Calculated properties

crystal; symmetry; theory; density of electronic states g(E) within roughly 0.2 eV on either side of the Fermi level [states/eV per atom]
Ag5Sn; R32; r2SCAN+D3(BJ)-ATM; 0.268